formula & symmetry & case & theory & remark & isotropic part of the nitrogen-14 hyperfine tensor [MHz] & dipolar hyperfine coupling T of ¹⁴N (A∥ = A$_{iso}$ + 2T) [MHz] \\
\hline
wurtzite AlN & #186 & pair made of Mg replacing Al and Ca replacing Al, charge +1, spin 3/2, about Cs symmetry, nucleus: N with 2 Al at 1.86 to 1.87 Å, 1 Mg at 2.11 Å and 1 Ca at 2.20 Å, with the most spin & r2SCAN on HSE06 geometries & a state with opposed spins is lower; the ground state is unsure; in a test radical the isotropic part was over 25% off the all-electron value & 12.9 & 11.0 \\